| crystal | space group | case | functional | remark | closest hafnium–oxygen distance, charge state +2 [Å] | off-center distance of the Hf dopant, charge state +2 [Å] | closest hafnium–oxygen distance, charge state 0 [Å] | off-center distance of the Hf dopant, charge state 0 [Å] |
|---|---|---|---|---|---|---|---|---|
| ordered inverse spinel Zn2SnO4 | P4122, no. 91 | Hf atom occupying a Sn lattice site | DD-RSH-CAM | this charge state isn't settled | 2.00 | 0.26 | 2.02 | 0.06 |